{"compound": "CdSnSSe", "system": "two-dimensional structure", "method": "SCAN", "remark": "doubtful", "electron affinity [eV]": 3.51}
{"compound": "ordered Hf0.5Zr0.5S2", "system": "two-dimensional structure, uniaxial strain εxx = +0.8%, x ∥ shortest lattice vector", "method": "HSE06@PBE", "electron affinity [eV]": 4.84}
{"compound": "MoSe2", "system": "two-dimensional structure", "method": "DFT-PBE", "electron affinity [eV]": 3.89}
{"compound": "ordered Mg0.5Cd0.5Cl2", "system": "two-dimensional structure, in the MgZnCl4 lattice", "method": "hybrid DFT (HSE06)", "electron affinity [eV]": 2.79}
{"compound": "ordered PbS0.5Se0.5", "system": "two-dimensional structure", "method": "DFT-PBE", "electron affinity [eV]": 2.87}
{"compound": "AlAuSe2", "system": "two-dimensional structure, +3% equibiaxial in-plane strain", "method": "DFT-PBE", "remark": "doubtful", "electron affinity [eV]": 4.70}
{"compound": "In2S3", "system": "two-dimensional structure", "method": "SCAN", "electron affinity [eV]": 5.85}
{"compound": "Al2BN3", "system": "two-dimensional structure, +1% equibiaxial in-plane strain", "method": "PBE+D3", "electron affinity [eV]": 1.72}
{"compound": "Sb2Se3", "system": "sheet", "method": "PBE0@PBE", "electron affinity [eV]": 3.85}
{"compound": "ZrSnS2Se2", "system": "sheet", "method": "hybrid DFT (HSE06)", "remark": "doubtful: the step to a band edge, which was taken from another method's bands, may not hold here", "electron affinity [eV]": 6.07}
{"compound": "Hf3Se5S", "system": "sheet, +2.4% biaxial strain in its plane", "method": "AM05", "electron affinity [eV]": 4.85}
{"compound": "HfS2", "system": "two-dimensional structure", "method": "DFT-PBEsol", "electron affinity [eV]": 5.27}
{"compound": "MoTe2", "system": "sheet", "method": "DFT (LDA)", "electron affinity [eV]": 3.94}
{"compound": "Hf2ZrTi2S10", "system": "sheet, +1% uniaxial strain in its plane, at right angles to a shortest lattice vector", "method": "revPBE", "electron affinity [eV]": 5.39}
{"compound": "W2MoS4Se2", "system": "sheet, +1.5% biaxial strain in its plane", "method": "DFT (r2SCAN)", "remark": "doubtful", "electron affinity [eV]": 4.35}
{"compound": "GaTe", "system": "two-dimensional structure", "method": "DFT (LDA)", "electron affinity [eV]": 3.97}